Simulation summary

cubic Cu in Fm-3m, cubic, solute Mo on the (100) surface, one terrace-adsorbed Mo atom per 7.6 Å of ledge, on an unreconstructed vicinal (9 -1 1) face with ledges along [011] and terraces 11.4 Å across by GGA-PBEsol -> local magnetic moment on Mo 3.1 Bohr magnetons
ZrB2 in P6/mmm, Mo migration by the vacancy mechanism, on Zr's site, paired with a vacancy of Zr by RPBE on r2SCAN geometries -> local magnetic moment on Mo in the transition state 0.86 Bohr magnetons
hexagonal Zr in P6_3/mmc, hexagonal, Mo diffusion via vacancies, occupying the Zr lattice site, associated with a missing Zr atom by r²SCAN -> local magnetic moment on Mo in the transition state 0.0 Bohr magnetons, relaxation volume at the saddle point -20.5 Å3, closest Mo-Zr contact in the saddle-point configuration 2.59 Å
Ru in P63/mmc, solute Mo on the (0001) surface, unreconstructed, with the A step (close-packed, with a square microfacet), on the vicinal (01-19) surface with terraces 10.5 Å wide on average, between A and B steps in turn, one Mo per 8.1 Å of step, with Mo in place of a step-edge Ru atom by RPBE on rescaled PBEsol geometries -> local magnetic moment on Mo 0.0 Bohr magnetons